Calculated properties

triclinic NiPtIr$_{12}$ [P-1, triclinic], constrained to the NiPtCu$_{12}$ lattice
functional: HSE06
theoretical energy gap: 0.00 eV

monoclinic ZnN$_6$ [C2, monoclinic], (001)-plane biaxial strain: -1%
functional: DD-r2SCANH
theoretical energy gap: 6.80 eV

tetragonal Co$_4$Pd [I4/mmm, tetragonal], (100)-plane biaxial strain: +0.75%
functional: PBEsol
theoretical energy gap: 0.00 eV

tetragonal W$_3$Ru$_2$Ni [P4/mmm, tetragonal]
functional: MS-B86bl
theoretical energy gap: 0.00 eV

orthorhombic VCrB$_2$ [Amm2, orthorhombic]
functional: BLYP
theoretical energy gap: 0.00 eV

body-centered cubic columbium, -1% [001] uniaxial strain
functional: LAK
theoretical energy gap: 0.00 eV
observed: unstrained Nb (Im-3m): band gap 0 eV (a metal, no gap)

C12H8AgN5O3 [C2], at 1 GPa
functional: HISS
theoretical energy gap: 3.69 eV

rhombohedral NaLi$_2$MoF$_6$ [R-3, rhombohedral]
functional: DSH
theoretical energy gap: 8.36 eV